According to DD-PBE0 on HSE06 geometries, the V_As defect in zinc-blende gallium arsenide (F-43m) (charge 0, spin 1/2, about Cs symmetry, nucleus: As with 4 Ga at 2.45 to 2.49 Å, 2.49 Å from the atom with the most spin) (remark: this charge is never the stable one; the isotropic part lacks core polarization) has a ⁷⁵As isotropic hyperfine coupling constant a_iso of 104 MHz and an axial component T of the As-75 hyperfine tensor (A∥ = a_iso + 2T) of 13.9 MHz.
According to r²SCAN+rVV10, the etch step (*O)SiF3 + HF(g) + HF(g) → *OH + HF(g) + SiF4(g) (HF breaking the last Si-O back bond, with a second HF as the proton's relay; once the site has reacted with 1 HF) on (0001) face of alpha-quartz SiO2 bearing 9.7 fluorine atoms per square nanometer (1.44 nm² supercell) has a product O-H bond length (new bond) of 0.97 Å.
According to r²SCAN-D4//PBE0-D3(BJ), the gas-phase reaction Si(NCO)4 + HF → SiF(NCO)3 + HNCO (remark: not checked against measurements) has a heat of reaction at 298 K (ΔH, negative if exothermic) of -54.7 kJ/mol.
At the PBEsol (partly with r²SCAN force constants) + T-matrix and Boltzmann transport level, W on In's site in zinc-blende InP (F-43m) (charge +1, 2 unpaired electrons, no free-carrier scattering, 1e20 defects/cm³) (remark: the same calculation in r2SCAN missed its lab check on dopants that give free carriers; leaves out scattering by the defect's spin or reorientation) shows an average inverse relaxation time for phonon-defect scattering at 0.5 THz (mass term only) of 0.024 ns⁻¹, an average inverse relaxation time for phonon-defect scattering at 1 THz (mass term only) of 0.81 ns⁻¹, an average inverse relaxation time for phonon-defect scattering at 1.5 THz (mass term only) of 22 ns⁻¹, an average inverse relaxation time for phonon-defect scattering at 2 THz (mass term only) of 14 ns⁻¹ and an average inverse relaxation time for phonon-defect scattering at 3 THz (mass term only) of 1.7 ns⁻¹.